{"compound": "InGaZnO4", "space_group": "P2/m", "system": "Tc on Ga's site, with its cations ordered, net spin 1 μB at charge +3 and 2 μB at charge +2", "method": "HSE06 + one-dimensional multiphonon theory", "remark": "other routes probably dominate; such values missed their lab check badly, and real capture can be far faster", "direct multiphonon capture cross-section at 300 K (electron capture at charge +3) [cm²]": 1.5e-21, "direct multiphonon capture cross-section at 150 K (electron capture at charge +3) [cm²]": 1.3e-22, "direct multiphonon capture cross-section at 450 K (electron capture at charge +3) [cm²]": 1.9e-20, "direct multiphonon capture coefficient at 300 K (electron capture at charge +3) [cm³/s]": 3.5e-14, "activation energy of the capture cross-section near 300 K (electron capture at charge +3) [eV]": 0.14}
{"compound": "a free-standing (112) film of 8 cation layers cut from tetragonal (P42/nmc) HfO2", "system": "indexed on a 3.6 × 3.6 × 5.2 Å cell, with 1 NH3 taken up on each face per 36 Å² cell", "method": "LDA on r²SCAN+rVV10 geometries", "remark": "not checked against measurements; it may have no barrier to the lower form; sensitive to the arrangement of H; only metastable", "magnitude of the difference between its faces' vacuum levels [eV]": 0.02}
{"compound": "hydroxylated (101) face of α-cristobalite SiO2 with 4.9 OH nm⁻² present as single silanols", "system": "band of the rock of SiH3 bonded to O (2 modes per cell) at the reacting site after the step Hf-O-H* + SiH3(NiPr2) → Hf-O-SiH3* + HNiPr2 (earlier: HfCl4 binds at O-H and loses Cl as HCl, then H2O replaces the grafted group's Cl with OH, releasing HCl (three times)), 1.6 nm² cell", "method": "r²SCAN+rVV10", "remark": "such values missed their lab check in r2SCAN+rVV10; the product may have lower forms", "harmonic wavenumber (intensity-weighted mean) [cm-1]": 738, "harmonic wavenumber with D in place of H [cm-1]": 562}
{"compound": "elemental silicon", "system": "substitutional silver impurity, charge -1, spin 1, about C3v symmetry, nucleus: Si with 3 Si at 2.32 to 2.35 Å and 1 Ag at 2.46 Å, 2.46 Å from the atom with the most spin, mean of 3 alike", "method": "r²SCAN on HSE06 geometries", "remark": "the ground state is unsure", "net spin on the atom (in its Voronoi cell) [electrons]": 0.279}
{"compound": "the reaction Ru(dmpd)2* → Ru(CH3C(CH)CHC(CH2)CH3)(dmpd)* + H* on Ru(10-15)", "system": "dmpd: 2,4-dimethylpentadienyl", "method": "harmonic transition-state theory on optB88-vdW//rev-vdW-DF2", "remark": "the same calculation in rev-vdW-DF2 missed its lab check on barriers", "log10 of the forward rate constant in s⁻¹ (200 °C)": 13.0, "log10 of the forward rate constant in s⁻¹ (300 °C)": 13.1, "log10 of the forward rate constant in s⁻¹ (400 °C)": 13.1, "log10 of the backward rate constant in s⁻¹ (300 °C, per site at unit coverages)": -1.4, "log10 of the reaction probability per collision from the gas (300 °C)": 0.0}